{"compound": "ferroelectric orthorhombic hafnia", "system": "F dopant on an O site, charge 0, spin 1/2, on the O site with 3 Hf at a mean 2.10 Å, about C1 symmetry, nucleus: Hf with 7 O at 2.06 to 2.25 Å, 3.16 Å from the atom with the most spin", "method": "r²SCAN on HSE06 geometries", "remark": "hardly checked against measurements for such a metal; this charge is never the stable one; the electron may be partly the host's own; the orbital term is left out, and may be large; the isotropic part lacks core polarization", "A_iso(¹⁷⁷Hf) [MHz]": -10.5, "axial part (A∥ − A_iso)/2 of the ¹⁷⁷Hf hyperfine tensor [MHz]": 7.11}